Calculated properties

RbLiCd3O4 in Cm by DFT (r2SCAN) => energy offset between the first and second valence bands 0.01 eV